DFT results

DFT (r2SCAN) predicts that an O atom (bonded to 2 Ga and 1 Zn at 1.86 to 2.04 Å) in a-InGaZnO4 obtained at a quenching rate of 3 K ps⁻¹ (quenched sample no. 5, free of defects) (remark: such values missed their lab check; a learned potential made the glass) has a ¹⁷O C_Q of -4.55 MHz and an EFG asymmetry parameter η of 0.54.